| formula | space group | system | functional | remark | surface formation energy [J/m^2] |
|---|---|---|---|---|---|
| yttrium rhodium telluride Y7Rh2Te2 | Imm2 | (010) slab | DFT-r2SCAN | - | 0.86 |
| bismuth selenide | P-3c1 | (0001) slab | r2SCAN+rVV10 | - | 0.11 |
| calcium silver copper fluoride Ca7Ag24CuF48 | Cmm2 | (001) slab | DFT-r2SCAN | - | 0.50 |
| ScHfRe3Al intermetallic | P-3m1 | (0001) slab | DFT-r2SCAN | - | 2.14 |
| Gd3NTe3 | P21/c | (11-1) slab | r2SCAN+rVV10 | - | 0.72 |
| SnHgAg2SeS3 | Cm | (001) slab | r2SCAN+rVV10 | may be polar | 0.96 |
| CsGaS2-mC64 | C2/c | (10-1) surface | DFT-r2SCAN | - | 0.36 |
| AuZnAl | F-43m | (331) surface | DFT-r2SCAN | - | 1.08 |
| Fe4Zr3HfGe2Si2 | Pmm2 | (012) slab | DFT-r2SCAN | - | 2.19 |
| CaNiO3 | Pnma | (100) surface, no spin | DFT-r2SCAN | - | 1.17 |
| La3Ni2Cu9 intermetallic | Immm | (010) slab, spin-unpolarized | DFT-r2SCAN | - | 1.22 |
| ThCo2PrLaSrO8 | Cm | (11-1) slab | DFT-r2SCAN | may be polar | 1.03 |